Calculated properties

crystal, space group, method, remark, result
cubic MgHfRuRh, "F4̄3m, No. 216", GGA-PBEsol, -, min. optical phonon freq. at Γ (imag. as negative) 157.7 cm-1; electron-phonon coupling constant λ 0.233; electron MFP at 300 K 11.66 nm
monoclinic Ca₄SOF₄, "C2/m, No. 12", SevenNet-0 (machine-learned potential), -, E_form -3.28 eV/atom
chalcopyrite InGaP2, I-42d, MS2, doubtful: it includes the strain energy of another functional's geometry, E_form -0.32 eV/atom
BaCaAu2Ag2, P-3m1, MS-B86bl, -, calculated VBM–CBM gap 0.00 eV